DFT results

## Sr2Al2GeO7 in P21
r2SCAN meta-GGA results
stiffness matrix element C11: 155 GPa
stiffness matrix element C12: 58.1 GPa
stiffness matrix element C13: 57.4 GPa
stiffness matrix element C22: 186 GPa
stiffness matrix element C23: 74.5 GPa
stiffness matrix element C33: 184 GPa